Computed values

Task: estimate the r2SCAN result for Na3Cu2GaO6(10-1) [C2/m].
Answer: surface energy σ 0.3 J/m^2

Q: What does r2SCAN+U+rVV10 give for Li5Cu2Fe5O12 [C2]?
A: The E_f is -1.7 eV per atom.

Task: estimate the r2SCAN result for Ba3Ru2O7 [I4/mmm].
Answer: ρ 6.98 g/cm3, decomposition energy ΔEd (compound minus competing phases) 10 meV atom⁻¹, cohesion energy 5.39 eV per atom and electronic DOS g(EF) 0.17 per eV per atom

Q: What does HSE06 give for NaBaBO3 [C2/m]?
A: The calculated direct gap Eg^dir is 5.56 eV.

Task: estimate the r2SCAN+rVV10 result for Y2SiTe(101) [I41/amd].
Answer: surface energy σ 0.9 J/m^2

Q: What does r2SCAN give for Sc3Rh4Hg [R-3m]?
A: The volume is 16 Å³ per atom.

Task: estimate the HSE06 result for CdAlBiTe [R3m].
Answer: calculated direct gap Eg^dir 0.65 eV

Q: What does derived from AMSET without the carriers' screening of phonons (r2SCAN's bands fitted to HSE06's, with spin-orbit coupling), and from the phonons' Boltzmann equation (r2SCAN+rVV10) give for Cu2MgSiS4 [Pmn21]?
A: The dimensionless figure of merit at 600 K, optimised over electron concentration, with the phonon thermal conductivity scaled from 300 K is 0.17.

Task: estimate the r2SCAN result for La4Pd5Cu2 [P2/m].
Answer: net magnetic moment μ 0.0 μB per atom

Task: estimate the G0W0 with spin-orbit coupling result for CdHfN2 [P3m1].
Answer: calculated electronic band gap 2.0 eV

Task: estimate the r2SCAN+rVV10 result for Ti3Sn2O10 [Cmm2].
Answer: net magnetic moment μ 0.0 μB per atom

Experiment gives CaZrO3 (Pnma) a density of 4.621 g/cm³ (perovskite type, X-ray cell volume).
Task: estimate the r2SCANh result for orthorhombic CaZrO3.
Answer: calculated direct gap Eg^dir 5.47 eV, ρ 4.64 g/cm3 and decomposition energy ΔEd (compound minus competing phases) -21 meV atom⁻¹